surface decomposition of SiF2* to SiF* + F* on the Si termination of Mo3Si(110) was studied in rev-vdW-DF2, where its d_TS(F-Si), breaking bond equals 1.85 Å, its rigid-slab imaginary frequency at the first-order saddle point, given as a positive number equals 95 cm⁻¹, its net atomic Bader charges summed over the adsorbate in the transition state equals -0.59 e and its E_ZPE(TS) − E_ZPE(IS) equals -0.02 eV.
Within r2SCAN meta-GGA, the 32 In atoms in In-Ga-Zn oxide (amorphous, 4:2:3 metal atomic ratio) (pristine, quenched model 6) (remark: not checked against measurements; a learned potential made the glass) is found to have an average initial-state chemical shift in In 1s binding energy for the 3 sites that are 4-fold coordinated by oxygen, referenced to the mean over all indium sites of 0.23 eV, an average initial-state chemical shift in In 1s binding energy for the 19 sites that are 5-fold coordinated by oxygen, referenced to the mean over all indium sites of 0.02 eV and an average initial-state chemical shift in In 1s binding energy for the 10 sites that are 6-fold coordinated by oxygen, referenced to the mean over all indium sites of -0.11 eV.